Simulation summary

At the hybrid DFT (HSE06) level, CaFe2O4-type La$_2$BaO$_4$ shows a calculated direct band gap of 4.63 eV and a calculated E$_{gap}$ with SO coupling of 4.52 eV.
At the r²SCAN+rVV10 level, cubic intermetallic Zr$_6$Pd$_7$Al$_{16}$ [Fm$\bar{3}$m] shows a rigidity modulus of 92 GPa and an E of 227 GPa.
At the DFT (r2SCAN) level, interstitial P in Ti2SiC [P63/mmc] shows a partial atomic volume of a single added P atom of 9.5 Å3 and a difference in total cell magnetic moment (with minus without one interstitial P atom) of 0.00 μB.
At the RPBE level, tetragonal intermetallic LaZn$_3$In [I4mm] (remark: −0.66 eV on another face) shows a DFT (RPBE) adsorption energy for N* of -0.15 eV.
At the DFT (r2SCAN) level, rhombohedral intermetallic Ta$_2$W$_5$ [R$\bar{3}$m] shows a net spin moment of 0.00 μ_B/atom.
According to DFT (r2SCAN), the (012) surface of V5GaC2 [Immm] has a γ$_{surf}$ of 2.73 J/m^2.
According to hybrid DFT (HSE06), triclinic titanium tin oxide (TiSn$_4$O$_{10}$) [P$\bar{1}$] has a calculated direct band gap of 3.68 eV and a calculated E$_{gap}$ with SO coupling of 3.69 eV.
At the r²SCAN+rVV10, against HSE06's band edges level, interstitial N in Cu2HgSiTe3S [Cm] shows a donor ionisation energy (E$_C$ − E$_D$) of 0.71 eV, an acceptor CTL w.r.t. VBM of 0.49 eV and a deepest defect level measured from the nearest band edge of 0.29 eV.
At the DFT (r2SCAN) level, hexagonal intermetallic Ca$_3$Au$_5$ [P$\bar{6}$2m] shows a net spin moment of 0.00 μ_B/atom.
At the DFT (r2SCAN) level, orthorhombic scandium niobium silicide (ScNbSi) [Pnma] shows a B$_0$ of 124 GPa.
At the r²SCAN+rVV10 level, Y2GaTe [Cmcm] shows a rigidity modulus of 44 GPa and an E of 109 GPa.
At the DFT (r2SCAN) level, Rb2B2Se7 [C2/c] shows a B$_0$ of 15 GPa.
At the DFT (r2SCAN) level, tetragonal In$_2$ZnSiN$_4$(101) surface [I$\bar{4}$2m] shows a γ$_{surf}$ of 1.99 J/m^2.
At the hybrid DFT (HSE06) level, orthorhombic tin monoxide [Cmce] shows a calculated energy gap of 2.04 eV. In the lab, SnO (P4/nmm) shows a band gap of 0.7 eV (indirect, optical absorption).
According to hybrid DFT (HSE06), tetragonal BeTl$_2$GeTe$_4$ [I$\bar{4}$2m] has a calculated direct band gap of 0.79 eV and a calculated E$_{gap}$ with SO coupling of 0.58 eV.
According to DFT (r2SCAN), the (112) surface of La2PdGa7 [P4mm] (remark: on the PdGa side of (112), S next to La, H to La and Pd) has a DFT-r2SCAN reaction barrier for H$_2$S dissociation from the adsorbed molecular precursor of 0.07 eV and a TS energy for H$_2$S bond scission calculated with the r2SCAN meta-GGA of -0.558 eV.
According to DFT (r2SCAN), the (112) facet of tetragonal lithium barium tungsten oxide (LiBa$_7$W$_8$O$_{32}$) [I$\bar{4}$] has a γ$_{surf}$ of 0.50 J/m^2.
At the r²SCAN+rVV10 level, orthorhombic Cd$_2$MgSe$_2$S [Imm2] shows a B$_0$ of 55 GPa.
At the DFT (r2SCAN) level, a dilute As solute in AlB2-type TaB2 [P6/mmm] shows a solution energy of As on the B site of 6.27 eV, a solution energy of As on the B site at saturation of 6.41 eV and a volume change per As atom substituting for B of 12.7 Å3.
According to DFT (r2SCAN), triclinic Ga$_{16}$Ag$_{15}$LiSe$_{24}$S$_8$(121) surface [P1] (remark: may be polar) has a γ$_{surf}$ of 0.53 J/m^2.
According to DFT (r2SCAN), monoclinic neodymium osmium silicide (Nd$_2$OsSi$_2$) [C2/m] has a minimum anti-site pair energy of 2.27 eV.
At the DFT (r2SCAN) level, a neutral Se vacancy in CuScSe2 [P3m1] shows a change in total supercell magnetisation on introducing a vacancy of 0.00 μB.
At the the study of doping limits (r²SCAN, against HSE06's band edges) level, orthorhombic CdAg$_2$SiS$_4$ [Pmn2$_1$] shows a Fermi-level limit for hole doping, measured upward from the top of the valence band of 0.15 eV and an n-type pinning energy below the CBM of 0.87 eV.
According to DFT (r2SCAN), tetragonal intermetallic ZrCuGa$_2$(110) surface [P4/mmm] has an electron work function of 3.96 eV.
At the HSE06 with spin-orbit coupling where it matters, over all directions level, Zr3SiO8 [I-42m] shows an electron band mass of 1.61 m_0.
According to DFT (r2SCAN), the (20-1) surface of Hf3TiN [C2/m] has an adsorption energy of the undissociated H$_2$O molecule with the r²SCAN meta-GGA of -1.19 eV.
According to DFT (r2SCAN), In12OsV3O28 [Imm2] has a formation enthalpy of -1.91 eV per atom.
According to DFT (r2SCAN), monoclinic sodium erbium chloride (NaErCl$_4$) [P2/c] (remark: 4f moments left out) has a net spin moment of 0.00 μ_B/atom.
At the r²SCAN, against HSE06's band edges level, an interstitial Br atom (Br$_\text{i}$) in tetragonal ordered Cd$_{0.5}$Zn$_{0.5}$SiP$_2$ [I$\bar{4}$] shows a donor ionisation energy (E$_C$ − E$_D$) of 0.65 eV, an acceptor CTL w.r.t. VBM of 1.70 eV and a deepest defect level measured from the nearest band edge of 0.65 eV.
According to r²SCAN+rVV10, beta-tellurium trioxide has a rigidity modulus of 117 GPa and an E of 265 GPa.
At the DFT (r2SCAN) level, tetragonal lanthanum rhodium tin antimonide (La$_2$Rh$_4$SnSb$_3$) [P4mm] shows a formation enthalpy of -0.90 eV per atom.
According to DFT (r2SCAN), trigonal barium iridium oxide (BaIr$_2$O$_6$) [P$\bar{3}$1m] has a mean atomic volume of 15.1 Å³ per atom.